We ran HSEsol on Al<sub>16</sub>Bi<sub>7</sub>AsSe<sub>32</sub> [I4] and found that its volume is 26 Å³/atom.
When Co<sub>2</sub>BaGe<sub>2</sub> [I4/mmm] is calculated with r2SCAN meta-GGA, the shear modulus is 36 GPa and the Young's modulus is 90 GPa.